Computed values

Formula & Space group & Method & Mean atomic volume [Å³ per atom] \\
\hline
As$_2$CsMg$_3$PZn & Pmm2 & vdW-DF3-opt1 & 24.4 \\